First-principles data

## wurtzite aluminum nitride, iridium on the aluminum site (Ir_Al), total spin moment of 3 μB in the -1 charge state and 2 μB in the -2 charge state
HISS results
remark: the carrier changes its orbital on the way; from an extrapolated curve; such barriers missed their lab check, and real ones can be far lower
classical activation energy for electron capture at charge -1, from the CC diagram: 0.08 eV

## β-Ga2O3 [C2/m], S on O's site next to a vacancy of Ga, on the Ga site with 4 O neighbours at a mean 1.84 Å and the O site with 3 Ga neighbours at a mean 1.91 Å, net spin 1 μB at charge -2 and 0 μB at charge -3
HSE06 results
remark: one charge is never the lowest (negative U); the host also self-traps holes; from an extrapolated curve; such barriers missed their lab check, and real ones can be far lower
classical hole-capture energy barrier from the crossing of the configuration-coordinate curves, initial charge -3: 1.19 eV